Simulation summary

We ran DD-PBE0 on HSE06 geometries on Li on Ga's site next to Zr on Ga's site in beta-Ga2O3 (C2/m) (charge 0, spin 1/2, on the Ga site with 4 O at a mean 1.84 Å and the Ga site with 6 O at a mean 2.00 Å, about C1 symmetry, nucleus: Ga with 6 O at 1.92 to 2.07 Å, 2.0 Å from the atom with the most spin) and found that its local spin population from Voronoi analysis is -0.006 electrons.
We ran PBEsol on HSE06 geometries on the Ti_Si–Si_N center in beta-Si3N4 (P63/m) (charge +2, spin 3/2, on the N site with 3 Si at a mean 1.74 Å, about Cs symmetry, nucleus: Si with 4 N at 1.73 to 1.75 Å, 4.14 Å from the atom with the most spin, mean of 2 alike) (remark: the ground state is unsure) and found that its local spin population from Voronoi analysis is 0.009 electrons.
We ran DD-PBE0 on HSE06 geometries on the N_i–Sc_Ga center in wurtzite GaN (charge +2, spin 1/2, about Cs symmetry, nucleus: Ga with 4 N at 1.92 to 1.97 Å, 4.68 Å from the atom with the most spin, mean of 2 alike) and found that its local spin population from Voronoi analysis is 0.002 electrons.
We ran r²SCAN on HSE06 geometries on the Si_Hf–Mg_Hf center in ferroelectric orthorhombic HfO2 (charge -3, spin 1/2, about C1 symmetry, nucleus: O with 1 Si at 1.70 Å and 2 Hf at 2.08 to 2.23 Å, 1.7 Å from the atom with the most spin) (remark: the electron may be partly the host's own) and found that its local spin population from Voronoi analysis is 0.041 electrons.
When N on O's site next to Ti on Zr's site in monoclinic ZrO2 (P21/c) (charge 0, spin 1/2, on the O site with 3 Zr at a mean 2.09 Å, about C1 symmetry, nucleus: Ti with 6 O at 1.86 to 2.35 Å and 1 N at 1.96 Å, part of the defect, 1.96 Å from the atom with the most spin) is calculated with hybrid DFT (HSE06) (remark: this charge is never the stable one), the local spin population from Voronoi analysis is -0.029 electrons, the integrated s spin density inside the atomic PAW sphere is -0.002 electrons, the p contribution to the site's PAW-sphere spin magnetisation is -0.001 electrons and the N_d↑ − N_d↓ in the atom's PAW sphere is -0.032 electrons.
When Ti on Si's site next to interstitial N in 4H-SiC (P63mc) (4H polytype, charge +2, spin 1/2, on the quasi-cubic site of Si, about Cs symmetry, nucleus: C with 4 Si at 1.84 to 1.89 Å, 3.76 Å from the atom with the most spin, mean of 2 alike) is calculated with r²SCAN on HSE06 geometries, the local spin population from Voronoi analysis is 0.021 electrons.
When Bi_Si in sinoite (Si2N2O) (charge 0, spin 1/2, about C1 symmetry, nucleus: O with 1 Si at 1.63 Å and 1 Bi at 2.10 Å, with the most spin) is calculated with r²SCAN on HSE06 geometries, the local spin population from Voronoi analysis is 0.284 electrons.
We ran PBEsol on HSE06 geometries on Ag_C in cubic diamond (C) (charge -2, spin 1/2, about Cs symmetry, nucleus: Ag with 12 C at 1.90 to 2.59 Å, part of the defect, 1.91 Å from the atom with the most spin) and found that its local spin population from Voronoi analysis is 0.211 electrons.
We ran DD-PBE0 on HSE06 geometries on Sb_N in wurtzite AlN (charge +1, spin 1/2, about C3v symmetry, nucleus: Al with 4 N at 1.85 to 1.95 Å and 1 Al at 2.61 Å, 4.73 Å from the atom with the most spin, mean of 3 alike) and found that its local spin population from Voronoi analysis is 0.007 electrons.
When the O_i–O_i center in cubic Y2O3 (charge -1, spin 1/2, about C1 symmetry, nucleus: Y with 7 O at 2.26 to 2.36 Å, 2.26 Å from the atom with the most spin) is calculated with DD-PBE0 on HSE06 geometries (remark: this charge is never the stable one), the local spin population from Voronoi analysis is -0.009 electrons.
We ran DD-PBE0 on HSE06 geometries on La_Hf in hafnon (HfSiO4) (charge +1, spin 1, about C1 symmetry, nucleus: Hf with 8 O at 2.04 to 2.29 Å, 2.08 Å from the atom with the most spin, mean of 2 alike) (remark: the defect's images may have set the spin's place) and found that its local spin population from Voronoi analysis is -0.013 electrons.
When Ta_i in α-Al2O3 (R-3c) (charge +1, spin 1, about S6 symmetry, nucleus: Al with 6 O at 1.83 to 1.98 Å, 3.69 Å from the atom with the most spin, mean of 6 alike) is calculated with r²SCAN on HSE06 geometries, the local spin population from Voronoi analysis is 0.003 electrons.
We ran r²SCAN on HSE06 geometries on the H_i–V_Ga center in zinc-blende GaP (charge -1, spin 1/2, about Cs symmetry, nucleus: Ga with 4 P at 2.34 to 2.39 Å, 5.83 Å from the atom with the most spin, mean of 2 alike) and found that its local spin population from Voronoi analysis is 0.014 electrons.
When the O_i–S_O center in alpha-quartz SiO2 (P3221) (charge -1, spin 1/2, about C1 symmetry, nucleus: Si with 4 O at 1.64 to 1.77 Å and 1 S at 2.09 Å, 2.09 Å from the atom with the most spin) is calculated with DD-PBE0 on HSE06 geometries (remark: this charge is never the stable one), the local spin population from Voronoi analysis is -0.006 electrons.
We ran hybrid DFT (HSE06) on Co on Sn's site in rutile SnO2 (P42/mnm) (charge +1, spin 1, about C2v symmetry, nucleus: Co with 6 O at 1.81 to 1.99 Å, part of the defect and with the most spin) (remark: the ground state is unsure) and found that its local spin population from Voronoi analysis is 0.997 electrons, its integrated s spin density inside the atomic PAW sphere is 0.003 electrons, its p contribution to the site's PAW-sphere spin magnetisation is 0.003 electrons and its N_d↑ − N_d↓ in the atom's PAW sphere is 0.978 electrons.
We ran DD-PBE0 on HSE06 geometries on Ag_Ge in diamond-cubic Ge (Fd-3m) (at the measured lattice, charge -2, spin 1/2, about Cs symmetry, nucleus: Ge with 3 Ge at 2.41 to 2.45 Å and 1 Ag at 2.43 Å, 3.95 Å from the atom with the most spin, mean of 2 alike) (remark: probably depends on the cell's size; sensitive to the k-mesh) and found that its local spin population from Voronoi analysis is 0.050 electrons.
We ran r²SCAN on HSE06 geometries on the S_Si–As_Si center in Si-I (charge 0, spin 1/2, about Cs symmetry, nucleus: Si with 1 S at 2.28 Å and 3 Si at 2.33 to 2.36 Å, 3.95 Å from the atom with the most spin) (remark: the cell is far too small for this state) and found that its local spin population from Voronoi analysis is 0.080 electrons.
We ran DD-PBE0 on HSE06 geometries on the N_O–Mg_Hf center in ZrHfO4 (Pc) (polar orthorhombic phase, Hf and Zr in alternate (001) planes, charge +2, spin 1/2, on the O site with 2 Hf and 1 Zr at a mean 2.11 Å, about C1 symmetry, nucleus: Hf with 6 O at 2.06 to 2.24 Å and 1 N at 2.31 Å, 2.31 Å from the atom with the most spin) and found that its local spin population from Voronoi analysis is 0.005 electrons.
When La on Zr's site next to interstitial H in ZrSiO4 (I41/amd) (charge -1, spin 1/2, about C1 symmetry, nucleus: Si with 4 O at 1.59 to 1.68 Å, 3.94 Å from the atom with the most spin) is calculated with PBEsol on HSE06 geometries (remark: this charge is never the stable one), the local spin population from Voronoi analysis is 0.001 electrons.
When Hg_Ge in rutile GeO2 (charge 0, spin 1, about D2h symmetry, nucleus: Hg with 6 O at 2.06 to 2.08 Å, part of the defect and with the most spin) is calculated with DD-PBE0 on HSE06 geometries, the local spin population from Voronoi analysis is 0.531 electrons.
When Os on Mg's site in MgO (Fm-3m) (charge +2, spin 1, about D4h symmetry, nucleus: Os with 6 O at 1.98 to 2.05 Å, part of the defect and with the most spin) is calculated with hybrid DFT (HSE06), the local spin population from Voronoi analysis is 1.482 electrons, the integrated s spin density inside the atomic PAW sphere is 0.075 electrons, the p contribution to the site's PAW-sphere spin magnetisation is 0.011 electrons, the N_d↑ − N_d↓ in the atom's PAW sphere is 1.483 electrons and the N_f↑ − N_f↓ in the atom's PAW sphere is -0.011 electrons.